Computed values

According to DFT-r2SCAN, tin on the gallium sublattice at the Ga-core 30° Shockley partial dislocation in cubic gallium arsenide GaAs (F-43m, cubic) (Burgers vector 1/6⟨112⟩, line along ⟨110⟩, glide plane (111), core structure: glide set, with its core atoms paired along the line, one defect per 16.0 Å of line) has a shortest bond length of Sn at the dislocation core in the +1 charge state of 2.57 Å, a net atomic charge of Sn at the dislocation core from Löwdin population analysis, charge state +1 of 0.40 e, a distance of the lowest-energy site from the dislocation core centre, charge state +1 of 0.7 Å and an excess Voronoi volume, in the undecorated dislocation core, of the lowest-energy site for defect charge +1 of -1.0 %.